First-principles data

AlV3O9 (space group C2/c) | DFT-HSE06 | computed lowest direct bandgap 3.90 eV
SnTe (space group I4/m) | DFT-HSE06 | computed lowest direct bandgap 1.09 eV; vs experimental value: SnTe (NaCl type, Fm-3m): band gap 0.18 eV (300 K)